According to PBE0-D3(BJ), the gas-phase reaction WEt6 + NH3 → WEt5(NH2) + C2H6 has a magnitude of the transition state's imaginary frequency of 1391 cm-1, a N-H distance in the transition state (breaking bond) of 1.320 Å, a W-C distance in the transition state (breaking bond) of 2.603 Å, a C-H distance in the transition state (forming bond) of 1.384 Å and a W-N distance in the transition state (forming bond) of 2.162 Å.
At the PBE0-D3(BJ) level, the gas-phase reaction As(OiPr)3 + H2O → As(OH)(OiPr)2 + iPrOH shows a magnitude of the transition state's imaginary frequency of 322 cm-1, a O-H distance in the transition state (breaking bond) of 1.421 Å, a As-O distance in the transition state (breaking bond) of 2.056 Å, a O-H distance in the transition state (forming bond) of 1.058 Å and a As-O distance in the transition state (forming bond) of 2.058 Å.
At the PBE0-D3(BJ) level, the gas-phase reaction InCp + HF → InF + CpH shows a magnitude of the transition state's imaginary frequency of 848 cm-1, a F-H distance in the transition state (breaking bond) of 1.176 Å, a In-C distance in the transition state (breaking bond) of 3.414 Å, a C-H distance in the transition state (forming bond) of 1.386 Å and a In-F distance in the transition state (forming bond) of 2.217 Å.
According to PBE0-D3(BJ), the gas-phase reaction AsH2(NEt2) → AsH3 + EtN=CHMe has a magnitude of the transition state's imaginary frequency of 678 cm-1, a C-H distance in the transition state (breaking bond) of 2.267 Å, a As-N distance in the transition state (breaking bond) of 1.961 Å and a As-H distance in the transition state (forming bond) of 1.997 Å.